DFT results

| crystal | symmetry | case | functional | ω_E (stiffest axis, all other atoms clamped) [1/cm] | middle principal Einstein frequency of the atom with the rest of the lattice held fixed [1/cm] | single-atom vibrational frequency in the softest direction with all other atoms frozen [1/cm] |
|---|---|---|---|---|---|---|
| 4H-silicon carbide | - | B_Si-Cl_C pair, 4H polytype, charge +2, Cs symmetry, atom: the defect's B, with 3 C as neighbours | DFT-r2SCAN | 744 | 731 | 584 |
| alpha-quartz silicon dioxide | P3₂21 | Oᵢ defect, charge -1, C1 symmetry, atom: the defect's O, with 2 Si and 1 O as neighbours | DFT-r2SCAN | 655 | 560 | 292 |